crystal, space group, theory, electronic density of states near the Fermi level (within about 0.2 eV) [states/eV per atom], DOS spin polarization near EF [%]
rutile vanadium(IV) oxide, "P4_2/mnm, #136", DFT (PBE), 0.513, 96.64